a-GaZnO (Ga:Zn = 1:5), pristine, quenched model 7 / r²SCAN ΔSCF (remark: such values missed their lab check; a learned potential made the glass) / shift in the mean binding-energy separation (O 1s minus Ga 2p) with respect to crystalline β-Ga2O3: -0.28 eV / mean O 1s − Zn 2p core-level binding energy difference minus that of crystalline ZnO: -0.37 eV